Compound & System & Theory & Remark & Shift of the vacuum level from the unmodified surface (against the potential deep in the slab) [eV] \\
\hline
rearranged form of fluorinated α-Al2O3(1-102), with terminal F and bridging F, after replacing 0.8 O per nm² by 2 F each & periodic surface cell, 1.22 nm² in area & rev-vdW-DF2//r²SCAN+rVV10 & a rebuilt layer, which a real surface needn't reach & 0.89 \\